AlCaSi2 (P-3m1) by DFT (r2SCAN) -> bulk modulus 64 GPa
Ga2Ir2Ba2B (C2/m) by DFT (r2SCAN) -> bulk modulus 45 GPa
Ti4N5 (I4/m) by DFT (r2SCAN) -> bulk modulus 237 GPa
Ga2Au2AgMgY3 (Amm2) by DFT (r2SCAN) -> bulk modulus 86 GPa
SnNiSc (Pnma) by DFT (r2SCAN) -> bulk modulus 109 GPa
Ti4Ag3 (I4/mmm) by DFT (r2SCAN) -> bulk modulus 116 GPa
InAu6Ti (C2/m) by DFT (r2SCAN) -> bulk modulus 140 GPa
Sn2Rh3Y (P6mm) by DFT (r2SCAN) -> bulk modulus 134 GPa
Co3ZnF8 (C222) by r²SCAN+U -> bulk modulus 59 GPa
BaTaV2O8 (P1) by r²SCAN+U -> bulk modulus 61 GPa
GaAuLa (P-6m2) by DFT (r2SCAN) -> bulk modulus 79 GPa
Pd3MnO8 (R-3m) by DFT (r2SCAN) -> bulk modulus 96 GPa